Calculated properties

SrBiCuTe3 (Cmcm) by r²SCAN+rVV10 -> shear modulus 14 GPa, modulus of elasticity in tension 38 GPa
BiAsPoSe2 (P21/c) by r²SCAN+rVV10 -> total magnetic moment per atom 0.00 μ_B/atom
Cs3Na2ZrAs3 (C2/m) by DFT (PBE) -> density ρ 3.98 g/cm³, cohesive energy 2.78 eV atom⁻¹
Na5Tl2Cl7 (Cmmm) by DFT (r2SCAN) -> ε∞ (r2SCAN) 3.18
KBaRuO4 (P4/nmm) by r²SCAN+rVV10 -> calculated band gap 0.48 eV
K2Al2O3F2 (C2/m) by DFT (r2SCAN) -> average volume per atom 15.5 Å3/atom
TiTcS2Br2 (P-1) by r²SCAN+rVV10 -> density ρ 4.71 g/cm³, E_compound − E_competing phases 90 meV/atom, cohesive energy 4.53 eV atom⁻¹
CrNb2S4 (Cc) by r²SCAN+rVV10 -> density ρ 5.03 g/cm³, E_compound − E_competing phases 47 meV/atom, cohesive energy 5.46 eV atom⁻¹, density of states at the Fermi energy 0.20 per eV per atom
potassium pyrocarbonate (Imm2) by DFT (r2SCAN) -> total magnetic moment per atom 0.00 μ_B/atom
TlAg3O4 (Fm-3m) by DFT (r2SCAN) -> density ρ 7.86 g/cm³, E_compound − E_competing phases 112 meV/atom, cohesive energy 3.00 eV atom⁻¹, density of states at the Fermi energy 0.33 per eV per atom
CuAu-I-type MnPd by DFT (r2SCAN) -> largest atomic magnetic moment 4.12 μ_B, magnetisation μ0M 0.00 T, absolute spin polarisation at the Fermi level 0.0 %, energy gain of the FM state over the most stable alternative spin configuration -170 meV per magnetic atom; vs experiment: MnPd (CuAuI type, P4/mmm): ordered moment 4.4 μB (for Mn, 298 K, neutron diffraction)
Cs3Ni2AsO2(AsO4)2 (P1) by r²SCAN+U -> average volume per atom 18.4 Å3/atom
Zr5AgSb3 (P63/mcm) by DFT (r2SCAN) -> ratio of the DOS at EF to the average DOS on the fuller side 0.69, mean DOS on the fuller side of the Fermi level 0.71 per eV per atom
UNpReB6 (Pbam) by DFT (r2SCAN) -> calculated band gap 0.00 eV
KV(SO4)2 (C2/m) by r²SCAN+U -> ΔHf -1.98 eV atom⁻¹
RbNiZrF7 (Amm2) by r²SCAN+U -> largest atomic magnetic moment 1.76 μ_B, magnetisation μ0M 0.00 T, energy gain of the FM state over the most stable alternative spin configuration -16 meV per magnetic atom
LiYS2 (R-3m) by DFT (r2SCAN) -> ε∞ (r2SCAN) 5.36
NaVWO6 (P-1), ion: Na, by: vacancy, directions: 1 by r²SCAN (on a learned potential's structures, which DFT didn't relax again where its forces were small, with any size correction from that potential's own relaxations) -> Na vacancy migration barrier 1.00 eV
AgFeCrF7 (Cc) by r²SCAN+rVV10 -> ΔHf -2.54 eV atom⁻¹
CaGaGeH (P3m1) by DFT (PBE) -> total magnetic moment per atom 0.00 μ_B/atom
CaGeB3 (P2/m) by DFT (PBE) -> B0 101 GPa
Li5MnN4 (Pmmn), compare: mixture by PBEsol against the same mixture -> formation energy with respect to competing phases (PBEsol) -39 meV/atom
TaBeB (P63/mmc) by DFT (PBE) -> average volume per atom 10.0 Å3/atom
Re4Pt5Pb (Cmmm) by DFT (PBE) -> ΔHf -0.06 eV atom⁻¹
manganese orthotitanate (R3m) by r²SCAN+U -> largest atomic magnetic moment 4.07 μ_B, magnetisation μ0M 0.00 T, energy gain of the FM state over the most stable alternative spin configuration -49.1 meV per magnetic atom; vs experiment: Mn2TiO4 (α, P4122): ordered moment 4.8 μB (for Mn, Mn II and Mn III sites, neutron diffraction); Mn2TiO4 (β, Fd-3m): saturation moment per atom 0.071 μB
KPt2InS6 (C2/m) by DFT (r2SCAN) -> negative of the reaction energy for O2 uptake 4.41 eV per molecule, first-step O2 uptake by mass 3.5 %
PdPb2 (I4/mcm) by r²SCAN+rVV10 -> ΔHf -0.23 eV atom⁻¹
CsBaCo2O5 (Cm) by r²SCAN+U -> average volume per atom 16.9 Å3/atom
Zn3SnO2N2 (Pm) by hybrid DFT (HSE06) -> calculated band gap 0.84 eV
CsMnTcF6 (Imma) by DFT (r2SCAN) -> average volume per atom 16.9 Å3/atom
ZnCo4O5 (I-4) by PBE+U -> average volume per atom 12.3 Å3/atom
RbCrS2 (R-3m), start: HSE06 by DFT (HSE06) -> bandgap of the HSE06 calculation used as input to G0W0 2.49 eV